First-principles data

r2SCAN predicts that SrCuScS3 [Cmcm] has an energy offset between the first and second valence bands of 0.05 eV.
r2SCAN predicts that Ce2PaO6 [P-3m1] has a Re(ε) at 633 nm of 5.6 and a dielectric loss factor ε″ at 633 nm wavelength of 0.21.
r2SCAN+rVV10 shifted to the HSE06 gap predicts that Ba6N3IBr2 [P-3m1] has an ordinary-ray index of refraction at a wavelength of 589 nm of 2.42 and a refractive index along the c axis at 589 nm of 2.44.
r2SCAN predicts that Gd2TiO5 [P21/c, no. 14] has an elastic constant C11 of 175 GPa, an elastic constant C12 of 126 GPa, an elastic constant C13 of 47.2 GPa, an elastic constant C22 of 251 GPa, an elastic constant C23 of 81.6 GPa and an elastic constant C33 of 160 GPa.
r2SCAN gives Li3PuS4 [P2/c, no. 13] a ΔEf of -1.46 eV per atom.
r2SCAN+rVV10 shifted to the HSE06 gap predicts that FrLiMgSe2 [I-4m2, no. 119] has an ordinary-ray index of refraction at a wavelength of 589 nm of 2.16 and a refractive index along the c axis at 589 nm of 2.15.
r2SCAN+rVV10 predicts that YPSe2S2 [P-1] has a cell volume per atom of 24.8 Å3/atom.
r2SCAN predicts that ScPdP [Pnma, no. 62] has a Sc 3d projected DOS at the Fermi level (states/eV per Sc atom) of 0.071, a Pd 4d projected DOS at the Fermi level (states/eV per Pd atom) of 0.011 and a P 3p projected DOS at the Fermi level (states/eV per P atom) of 0.008.
r2SCAN gives Ca2ScRh4As3 [P-4m2, no. 115] a mean Bader atomic volume of calcium of 13.2 Å^3, a mean Bader atomic volume of scandium of 11.0 Å^3, a mean Bader atomic volume of rhodium of 20.9 Å^3 and a mean Bader atomic volume of arsenic of 20.0 Å^3.
r2SCAN+rVV10 gives RbPbZnBr5 [C2/c] an average Bader charge of Rb of 0.86 e, an average Bader charge of Pb of 1.21 e, an average Bader charge of Zn of 1.04 e and an average Bader charge of Br of -0.62 e.
r2SCAN predicts that VRuP2 [Pmc21] has an elastic constant C11 of 245 GPa, an elastic constant C12 of 122 GPa, an elastic constant C13 of 100 GPa, an elastic constant C22 of 328 GPa, an elastic constant C23 of 138 GPa and an elastic constant C33 of 332 GPa.
r2SCAN gives AcPd4Cd [F-43m, no. 216] a Fermi-level DOS including spin-orbit effects of 0.47 per eV per atom.
r2SCAN+rVV10 predicts that Ba2(CN2)ICl [Cm] has a m*_DOS (electrons) of 0.50 m_e, an electron effective density of states (Nc) at 300 K of 9e+18 cm^-3, an energy offset of the second conduction band from the first of 0.48 eV, a hole effective mass of 12 m_e, an effective hole mass for density of states calculations of 19 m_e and an effective density of states in the valence band at 300 K of 2.1e+21 cm^-3.
r2SCAN+rVV10 predicts that La2S3 [R-3c, no. 167] has an ab-plane hole mass of 3.0 m_e and a c-axis hole effective mass of 2.6 m_e.
r2SCAN+rVV10 predicts that C14H14BrNO3 [P-1, no. 2] has an abs(CQ) for Br of 507 MHz and a frequency of the uppermost Br NQR line of 254 MHz.
r2SCAN gives LaCuAs [P63/mmc, no. 194] an As 4s electron count per atom (filled states) of 1.5, a centroid of the occupied As 4s PDOS (EF = 0) of -11.50 eV, an As 4p electron count per atom (filled states) of 3.9 and a centroid of the occupied As 4p PDOS (EF = 0) of -3.45 eV.